First-principles data

formula, case, method, remark, result
α-cristobalite SiO2(101) with 4.9 Q3 silanols (single Si-OH) per nm², "reaction O-Ge(OEt)3* + Sb(SiMe3)3 → O-Ge(OEt)2(Sb(SiMe3)2)* + SiMe3(OEt) (ligand swap with a co-reactant; following O-H* + Ge(OEt)4 → O-Ge(OEt)3* + EtOH; the grafted Ge is bonded to one O of the surface), 1.63 nm² cell", rev-vdW-DF2//r2SCAN+rVV10, not checked against measurements, "activation barrier (from the adsorbed state) 1.14 eV; transition-state energy (relative to the separated reactants) 0.48 eV; reverse barrier (from the adsorbed products) 2.34 eV; overall barrier (largest rise from any state to a later one, desorption included) 1.14 eV"
H/Ge(100)-(2×1) with H-Ge-Ge-H dimers, "etch step (*Ge)GeBr3 → *GeBr + GeBr2(g) (GeBr2 leaving; once the site has reacted with 2 HBr), 1.28 nm² cell", HSE06-D3(BJ)//r2SCAN+rVV10, r2SCAN+rVV10 missed its lab check on barriers; the products lie above the transition state; the saddle covers only part of the step, "activation barrier 0.71 eV; overall barrier (largest rise from any state to a later one, desorption included) 1.29 eV"